Sc3Se2S (No. 71), (011) facet, outermost layer a half-occupied layer of Sc, subsurface Se | DFT-r2SCAN | work function: 2.84 eV